Simulation summary

When CF2 adsorbate on hydroxylated monoclinic HfO2(-111) with surface densities of 2.3 nm⁻² terminal OH, 2.3 nm⁻² bridging OH and 2.3 nm⁻² H2O (intact molecule, surface coverage 0.76 nm^-2) is calculated with r²SCAN+rVV10 (remark: at best metastable, as a reacted form is lower in r2SCAN+rVV10; a bond of the surface opens), the q_ads (Bader, net) is -0.19 e and the E_vac(after adsorption) − E_vac(before adsorption) is 0.31 eV.

When Pd vacancy in Pd2Al3 [P-3m1] is calculated with RPBE + transition-state theory with r²SCAN vibrations (remark: the same calculation in r2SCAN missed its lab check on diffusion in compounds; a lower path may exist), the log10 of the defect diffusion coefficient along the c axis in cm²/s at 300 °C is -18.9.

When an O atom (bonded to 4 In; 2.49 Å from the defect) at an O vacancy holding two H (charge 0; as two H on metals; the missing O was bonded to 2 In and 1 Ga; nearest metals Ga at 1.9 Å, In at 2.3 Å, In at 2.3 Å, In at 3.5 Å and Zn at 4.0 Å) in underdense amorphous InGaZnO4 of density 4.75 g/cm³ is calculated with r²SCAN (remark: not checked against measurements; a learned potential made the glass; with the core hole its sign may differ), the O 1s binding energy shift in the initial-state approximation, relative to the O mean in the pristine film is 0.51 eV and the ΔEB(O 1s, initial state) with respect to the same site in the defect-free cell is 0.33 eV.

When a C atom (in C2F3O; bonded to 3 F and C) of reacted CF3COOH (split into OH (on Si) and C2F3O (on Ni and Si)) on clean NiSi(010) surface (indexed in Pnma with b as the shortest axis) (at a coverage of 0.89/nm²) is calculated with r²SCAN ΔSCF on r²SCAN+rVV10 geometries (remark: not checked against measurements; the thin slab distorts; the surface is metastable, as it has a lower form; other products may be lower), the C 1s binding energy shift with respect to C bound to 3 F and another C in gaseous CF3COOH (adsorbate-free surface's work function added) is -3.49 eV, the initial-state (IS) contribution to the C 1s core-electron binding energy (CEBE) shift from C coordinated by 3 F and one C in gaseous CF3COOH, corrected by adding the adsorbate-free substrate's work function is -0.89 eV and the core-hole screening contribution to the C 1s XPS shift from C coordinated to 3 F and C in CF3COOH vapor with the pre-adsorption surface work function added is -2.60 eV.

When the gas-phase dissociative ionization e⁻ + Se(SiH3)Cl → Se(SiH3)⁺ + Cl + 2 e⁻ is calculated with ωB97M-V//ωB97X-D3(BJ) (remark: not checked against measurements), the 0 K thermochemical limit for the reaction is 11.61 eV.

When Ni(CH2CHCH2)2* → Ni(CH2CHCH2)* + CH2CHCH2* on Si-terminated NiSi2(111) is calculated with RPBE//rev-vdW-DF2 (remark: this method puts whole depositions too far uphill), the reaction energy at infinite separation of the adsorbed species is -0.61 eV.

When wurtzite-structure ZnO with 16.7% of its cation sites occupied by Mg (0 GPa, Zn40Mg8O48 quasirandom supercell, single configuration, one polar domain) is calculated with LDA (remark: the same calculation in r2SCAN+rVV10 missed its lab check), the piezoelectric modulus d33 is 12.8 pm/V, the piezoelectric modulus d31 is -6.3 pm/V, the piezoelectric modulus d15 is -13.1 pm/V and the substrate-clamped piezoelectric response d33,f along c is 6.13 pm/V.

When a single Ir adatom on bare α-Al2O3(0001) (unreacted with the surface) is calculated with GGA-PBEsol (remark: the same calculation in r2SCAN+rVV10 missed its lab check), the −E_ads, relative to the free atom (positive for stable adsorption) is 2.52 eV.

When CH3 loss from Si(CH3)(OC(CH3)(CHC(CH3)(O)))* on Cu(111) to give SiOC(CH3)(CHC(CH3)(O))* and CH3* is calculated with harmonic transition-state theory on optB88-vdW//rev-vdW-DF2 (remark: the same calculation in rev-vdW-DF2 missed its lab check on barriers), the log₁₀ of the forward rate constant kf (s⁻¹) at 200 °C is -2.2, the log₁₀ of the forward rate constant kf (s⁻¹) at 300 °C is 0.5, the log₁₀ of the forward rate constant kf (s⁻¹) at 400 °C is 2.5 and the lg(k_rev/s⁻¹) at 300 °C, site-normalised, unit coverages is 10.8.

When an M-phase (P21/c) Hf0.5Zr0.5O2 (111) film with 5 layers of metal ions and vacuum on both sides (alternately stacked Hf and Zr planes, NH replacing O at a coverage of 4 per 49 Å² cell on each face) is calculated with r²SCAN+rVV10 (remark: not checked against measurements; sensitive to the arrangement of H; the k-mesh can miss a band edge), the electron affinity χ referenced to the bulk CBM on the side with the higher vacuum level is 1.39 eV and the bulk-referenced electron affinity (lower-vacuum-level side) is 1.36 eV.

When CH3/Rh(111) with 1.9 acac nm⁻² preadsorbed (1.57 nm² cell, acac: acetylacetonate) is calculated with optB88-vdW//rev-vdW-DF2 (remark: the same calculation in rev-vdW-DF2 missed its lab check on clean surfaces), the adsorption energy E_ads (negative = bound) is -2.11 eV.

When the reaction SiH3F* → SiH2F* + H* on Si-terminated MnP-type RhSi(011) (axes b < a < c) is calculated with r²SCAN+rVV10//rev-vdW-DF2 (remark: the same calculation in rev-vdW-DF2 missed its lab check; no saddle was found on the path), the energy barrier of the proposed pathway from the adsorbed reactant is 0.43 eV and the barrier along the proposed path, relative to the gas-phase reactant is -0.45 eV.

When an O atom (bonded to C; O-C 1.14 Å; one of 3 alike) of intact adsorbed Mo(CO)6 on clean Ir(111) surface (at a coverage of 0.98/nm²) is calculated with r²SCAN ΔSCF on r²SCAN+rVV10 geometries (remark: not checked against measurements; at best metastable, as a reacted form is lower), the initial-state part of the O 1s shift (relative to O bonded to C in gaseous hexacarbonylmolybdenum, after adding the adsorbate-free surface's work function) is 0.04 eV.

When a pair of neutral As and Rb atoms in vacuum (pair energy minus the sum of the isolated-atom energies, lowest state found) is calculated with scalar-relativistic PBE0 (remark: not checked against measurements), the potential energy of interaction with the atoms 1.3 Å apart is 47.19 eV, the potential energy of interaction with the atoms 1.4 Å apart is 31.82 eV, the potential energy of interaction with the atoms 1.5 Å apart is 21.50 eV, the potential energy of interaction with the atoms 1.6 Å apart is 14.57 eV, the potential energy of interaction with the atoms 1.8 Å apart is 6.767 eV and the potential energy of interaction with the atoms 2 Å apart is 3.183 eV.

When gaseous B(SH) (name: (sulfanyl)boron) is calculated with r²SCAN-D4//ωB97X-D3(BJ) (remark: not checked against measurements), the vertical IP is 8.91 eV, the adiabatic ionisation potential (AIP) is 8.77 eV, the vertical electron affinity is 0.43 eV, the adiabatic EA is 0.77 eV and the vertical detachment energy of the anion is 0.89 eV.

We ran ωB97M-V/SMD//B3LYP-D4 on the second transition state in the aqueous oxidation of the Si-Si bond of SiH2(OH)-SiH2PH2 (a cluster model of phosphorus-doped silicon) by peracetic acid (3 further explicit waters, etchant at 1 mol/L, multistep oxidation; at this point: Si-O forms, Si-Si breaks and O-O breaks) and found that its Wiberg bond order (WBO) of the silicon–silicon bond to the leaving group is 0.77, its IAO charge on the central Si atom is 0.99 e and its IAO charge on the leaving Si is 0.31 e.

When a Ru atom (in C12H13Ru; bonded to 7 C, and to 2 Al and Ru of the surface) of reacted (benzene)(1,3-cyclohexadiene)ruthenium (split into C12H13Ru (on Al and Ru) and H (on Ru)) on clean RuAl(110) surface (at a coverage of 1.00/nm²) is calculated with r²SCAN ΔSCF on r²SCAN+rVV10 geometries (remark: its lab check passed, but had no case like this; its calibration, in a metal, may not carry over; other products may be lower; less sure for a transition metal in a compound), the Ru 3d5/2 XPS peak position on a Fermi-referenced binding-energy scale calibrated with one measured line is 279.84 eV.

When an Os dopant on a Si site (OsSi) in α-quartz SiO2 [P3_221] (M_tot = 1 μ_B at q = +1, M_tot = 0 μ_B at q = 0) is calculated with HISS (remark: the spin is unsure; such values missed their lab check), the vertical emission energy for radiative electron capture at charge state +1 is 4.14 eV, the vertical defect-to-conduction-band transition energy, initial charge 0 is 6.53 eV, the vertical transition energy for radiative hole capture, initial charge state 0 is 2.44 eV and the E_opt (vertical), hole photoionization to the valence band from charge +1 is 4.84 eV.

We ran r²SCAN on Ti-doped Σ9 (114)[1-10] symmetric tilt grain boundary in bcc Mo (solute replacing Mo at 2.6 Å from the GB plane, coverage of 1 atom per 0.84 nm²) (remark: this method missed its lab check) and found that its solute binding energy relative to a substitutional site in bulk Mo, negative if bound is 0.10 eV.

When a B substitutional paired with interstitial Fe (B(Si)–Fe(i)) in Si (charge +1, spin 2, about Cs symmetry, nucleus: Si with 4 Si at 2.36 to 2.40 Å and 1 Fe at 2.87 Å, 2.87 Å from the atom with the most spin, mean of 2 alike) is calculated with PBEsol on HSE06 geometries, the Voronoi spin population of the atom is 0.015 electrons.

We ran r²SCAN ΔSCF on a Zn atom (neighbours O at 1.89, 2.00, 2.01 and 2.13 Å; nearest metal Zn at 2.99 Å; 3.56 Å from the defect) at interstitial H (charge +1; as a hydroxyl; nearest metals Ga at 2.3 Å, Zn at 2.5 Å, In at 2.5 Å, Ga at 2.6 Å and Zn at 2.9 Å) in amorphous multicomponent oxide with In, Ga and Zn cations in a mole ratio of 2:1:2 (remark: not checked against measurements; a learned potential made the glass; without the cell's charged background, about 0.2 eV higher per unit of positive charge) and found that its Zn 2p BE shift vs. mean Zn BE of the defect-free film is 0.21 eV.

When cyclo[CH(SiCl2)CHCHCHCH]* → Cp(ads) + SiCl2* on the Si-terminated (110) surface of Mo3Si is calculated with rev-vdW-DF2 (remark: the barrier may be far too high, as the path may not begin at the reactant's lowest pose), the Si–C distance in the transition state, breaking bond is 3.10 Å, the imaginary frequency of the transition state (magnitude, rigid slab) is 36 cm-1, the net atomic Bader charges summed over the adsorbate in the transition state is -0.65 e and the change in forward activation energy on including zero-point energy is 0.01 eV.

We ran DD-r²SCAN on a B dopant on an Al site paired with a Li dopant on an Al site (BAl–LiAl) in AlN (lowest formation energy configuration for each q) (remark: not checked against measurements) and found that its ε(0/−1) − Ev is 1.68 eV, its pressure coefficient of the energy separation from the VBM up to the (0/-1) level is -1 meV/GPa and its pressure coefficient of the depth of the (0/-1) charge transition level below the conduction band edge is 45 meV/GPa.

We ran binary-encounter-Bethe (BEB) theory on Hartree-Fock orbitals with an ωB97M-V threshold on gaseous Ni(C2Me2)(CO)2 (name: (2-butyne)dicarbonylnickel) (remark: not checked against measurements; its ionization threshold is unsure; Hartree-Fock's electronic state may differ from DFT's) and found that its maximum total EI cross section is 17.3 Å² and its E(σ_max) for electron-impact ionization is 92 eV.